Computed values

* Sn2Ge5Si5 [P1, triclinic], neutral Si-on-Sn antisite (site 2 of 2), 36-atom simulation cell: DFT (PBEsol) mean outward relaxation of the nearest neighbours around the defect -0.173 Å, maximum atomic displacement in the host lattice 0.179 Å
* Ca2AuAs [Immm, orthorhombic], neutral Au-on-Ca antisite, (110) biaxial strain ε = -3% (indexed on the ordered crystal's axes), 32 atoms per cell: DFT (PBEsol) mean outward relaxation of the nearest neighbours around the defect -0.070 Å, maximum atomic displacement in the host lattice 0.177 Å
* CaMn2Si4O12 [C2, monoclinic], neutral O monovacancy (site 3 of 6), 38-atom simulation cell: r2SCAN meta-GGA mean outward relaxation of the nearest neighbours around the defect -0.078 Å, maximum atomic displacement in the host lattice 0.125 Å
* Ge3C [P3m1, trigonal], neutral Ge monovacancy (site 6 of 6), 32-atom simulation cell: DFT (PBEsol) mean outward relaxation of the nearest neighbours around the defect -0.017 Å, maximum atomic displacement in the host lattice 2.070 Å
* ordered WSe0.25Te1.75 [Cm, monoclinic], neutral W monovacancy (site 2 of 4), 24-atom simulation cell: r2SCAN+rVV10 mean outward relaxation of the nearest neighbours around the defect -0.050 Å, maximum atomic displacement in the host lattice 0.381 Å
* BiCl [C2/m], neutral Bi vacancy (5-fold site), 24-atom cell: r2SCAN+D3(BJ) mean outward relaxation of the nearest neighbours around the defect 0.001 Å, maximum atomic displacement in the host lattice 0.846 Å
* BaCa2Sb2 [P-3m1, trigonal], neutral Sb monovacancy, 30-atom simulation cell: DFT-LDA mean outward relaxation of the nearest neighbours around the defect 0.022 Å, maximum atomic displacement in the host lattice 0.129 Å
* LuScTa2O8 [P2, monoclinic], neutral Sc-on-Ta antisite (site 2 of 2), 24-atom simulation cell: DFT (PBEsol) mean outward relaxation of the nearest neighbours around the defect 0.092 Å, maximum atomic displacement in the host lattice 0.115 Å
* ordered W0.5Mo0.5STe [P3m1, trigonal], neutral W-on-Mo antisite (next to 6 S), 36-atom simulation cell: PBE+D3(BJ) mean outward relaxation of the nearest neighbours around the defect -0.006 Å, maximum atomic displacement in the host lattice 0.010 Å
* α-Sn [Fd-3m, cubic], neutral single vacancy, 32-atom simulation cell: r2SCAN meta-GGA mean outward relaxation of the nearest neighbours around the defect -0.523 Å, maximum atomic displacement in the host lattice 0.523 Å
* ordered Ge0.125Si0.875 [C2/m, monoclinic], neutral Si monovacancy (site 2 of 5), 32-atom simulation cell: DFT (PBE) mean outward relaxation of the nearest neighbours around the defect -0.279 Å, maximum atomic displacement in the host lattice 0.426 Å
* CuGaSSe [Cc], neutral S-on-Se antisite, under +0.75% of biaxial strain in the (001) plane ({001} on the underlying tetragonal axes), 32-atom cell: DFT (PBE) mean outward relaxation of the nearest neighbours around the defect -0.106 Å, maximum atomic displacement in the host lattice 0.160 Å
* SnTe [R-3m, rhombohedral], neutral Sn-on-Te antisite, +0.75% biaxial strain in the (0001) plane, 32-atom supercell: DFT (PBEsol) mean outward relaxation of the nearest neighbours around the defect -0.090 Å, maximum atomic displacement in the host lattice 0.090 Å
* PdTe2 [P-3m1], neutral Te vacancy, 27-atom cell: DFT (PBEsol) mean outward relaxation of the nearest neighbours around the defect 0.121 Å, maximum atomic displacement in the host lattice 0.184 Å
* ordered Hf0.5Zr0.5C [R-3m, rhombohedral], neutral Zr monovacancy, 28-atom simulation cell: r2SCAN meta-GGA mean outward relaxation of the nearest neighbours around the defect 0.118 Å, maximum atomic displacement in the host lattice 0.119 Å
* SrIn2P2 [P63/mmc], neutral P vacancy, 30-atom cell: DFT (PBE) mean outward relaxation of the nearest neighbours around the defect -0.271 Å, maximum atomic displacement in the host lattice 0.273 Å
* PtAgCu3 [R3m, rhombohedral], neutral Pt monovacancy, 35-atom simulation cell: DFT (PBE) mean outward relaxation of the nearest neighbours around the defect -0.047 Å, maximum atomic displacement in the host lattice 0.070 Å
* In2ScAlO4 [P-3m1, trigonal], neutral In-on-Sc antisite, 32-atom simulation cell: DFT (PBE) mean outward relaxation of the nearest neighbours around the defect 0.067 Å, maximum atomic displacement in the host lattice 0.067 Å
* ordered Sn0.125Ge0.625Si0.25 [P3m1, trigonal], neutral Sn monovacancy, 32-atom simulation cell: DFT (PBEsol) mean outward relaxation of the nearest neighbours around the defect -0.571 Å, maximum atomic displacement in the host lattice 0.637 Å
* B1 TaC, neutral C monovacancy, 32-atom simulation cell: r2SCAN meta-GGA mean outward relaxation of the nearest neighbours around the defect 0.020 Å, maximum atomic displacement in the host lattice 0.020 Å
* Ta2VN3 [P3, trigonal], neutral vanadium monovacancy (6-fold site), 36-atom simulation cell: DFT (PBE) mean outward relaxation of the nearest neighbours around the defect 0.082 Å, maximum atomic displacement in the host lattice 0.096 Å
* NbWS2Se2 [P-6m2], neutral Se-on-W antisite, 24-atom cell: PBE+D3(BJ) mean outward relaxation of the nearest neighbours around the defect 0.103 Å, maximum atomic displacement in the host lattice 0.143 Å
* ScNbO4 [Pmc2_1, orthorhombic], neutral Sc monovacancy, 24-atom simulation cell: DFT (PBE) mean outward relaxation of the nearest neighbours around the defect 0.061 Å, maximum atomic displacement in the host lattice 0.164 Å
* LiMnNbO4 [P4_322, tetragonal], neutral Li monovacancy, 28-atom simulation cell: DFT (PBE) mean outward relaxation of the nearest neighbours around the defect 0.133 Å, maximum atomic displacement in the host lattice 0.228 Å
* LiNbO3-type MgSiO3, neutral Si-on-Mg antisite, 40-atom simulation cell: r2SCAN meta-GGA mean outward relaxation of the nearest neighbours around the defect 0.056 Å, maximum atomic displacement in the host lattice 0.210 Å
* beta-InSe [P63/mmc], neutral Se vacancy, 32-atom cell: r2SCAN+D3(BJ) mean outward relaxation of the nearest neighbours around the defect -0.250 Å, maximum atomic displacement in the host lattice 0.254 Å
* ordered Hf0.125Ti0.875Si [Pm, monoclinic], neutral Si monovacancy (site 8 of 8), 32-atom simulation cell: r2SCAN meta-GGA mean outward relaxation of the nearest neighbours around the defect -0.021 Å, maximum atomic displacement in the host lattice 0.155 Å
* NbSiC2 [P6_3mc, hexagonal], neutral Si-on-Nb antisite, 32-atom simulation cell: r2SCAN meta-GGA mean outward relaxation of the nearest neighbours around the defect -0.169 Å, maximum atomic displacement in the host lattice 0.201 Å
* CsKO [F-43m, cubic], neutral K-on-Cs antisite, 48-atom simulation cell: DFT-LDA mean outward relaxation of the nearest neighbours around the defect -0.184 Å, maximum atomic displacement in the host lattice 0.184 Å
* ZnZr2 [I4/mmm], neutral Zn vacancy, 27-atom cell: DFT-LDA mean outward relaxation of the nearest neighbours around the defect 0.013 Å, maximum atomic displacement in the host lattice 0.195 Å
* Cd3SSe2 [I-4m2, tetragonal], neutral Cd monovacancy (next to 4 Se), 30-atom simulation cell: r2SCAN meta-GGA mean outward relaxation of the nearest neighbours around the defect -0.209 Å, maximum atomic displacement in the host lattice 0.215 Å
* ordered CuIn0.5Al0.5Se2 [I-4, tetragonal], neutral In monovacancy, 32-atom simulation cell: DFT (PBEsol) mean outward relaxation of the nearest neighbours around the defect -0.217 Å, maximum atomic displacement in the host lattice 0.221 Å